First-principles data

formula  symmetry  system  theory  remark  result
Ca$_{2}$Rh$_{3}$Pt  R-3m  point defect Co$_\text{Rh}$, site fraction 1/12  DFT (r2SCAN)  -  substitution energy 0.47 eV
InAl6P4As3  R3m  S substituting for P (site 3 of 4), 1 in 12  hybrid DFT (HSE06)  doubtful: it includes the strain energy of another functional's geometry  substitution energy 0.75 eV
Hf$_{2}$Ni$_{2}$GaBi  Fdd2  point defect As$_\text{Bi}$, site fraction 1/4  DFT-PBEsol  -  substitution energy -1.24 eV
SrCu$_{3}$  -  thin (11-20)-oriented layer, ≈10 Å thick, Cu → Au substitution at the outermost Cu sites  DFT-PBEsol  -  ⟨d$_{NN}$⟩ 2.616 Å; thickness between the outermost atoms 8.907 Å; separation between a replacement atom and the closest atom in the rest of the thin film 2.547 Å